Calculated properties

Crystal & Functional & Remark & Result \\
\hline
one scandium atom on an unsupported 1T-phase TiS$_{2}$ monolayer with one sulfur vacancy on the upper side & r2SCAN+rVV10 & this method missed its lab check & energy relative to the free atom (at the transition state for passing through) -3.92 eV; energy relative to bulk Sc (at the transition state for passing through) 0.27 eV; energy relative to an adatom on the pristine sheet (at the transition state for passing through) 2.25 eV \\
one cadmium atom on an unsupported 1T-phase SnS$_{2}$ monolayer with one sulfur vacancy on the upper side & rev-vdW-DF2 on r2SCAN+rVV10 geometries & the same calculation in r2SCAN+rVV10 missed its lab check; may not be converged & energy relative to the free atom (at the transition state for passing through) 0.60 eV; energy relative to an adatom on the pristine sheet (at the transition state for passing through) 0.64 eV \\
one sulfur atom on suspended defect-free graphene & HSE06-D3(BJ) on r2SCAN+rVV10 geometries & r2SCAN+rVV10 missed the one such barrier measured; bonds of the sheet break open; partly strain, at r2SCAN+rVV10's lattice constant & energy relative to the free atom (at the transition state for passing through) 9.32 eV \\
one C atom on free-standing graphene with a Stone-Wales defect & rev-vdW-DF2 on r2SCAN+rVV10 geometries & r2SCAN+rVV10 missed the one such barrier measured; bonds of the sheet break open; changing places with one of the sheet's atoms may be far easier; partly strain, at r2SCAN+rVV10's lattice constant & energy relative to the free atom (at the transition state for passing through) -3.36 eV; energy relative to an adatom on the pristine sheet (at the transition state for passing through) -2.02 eV \\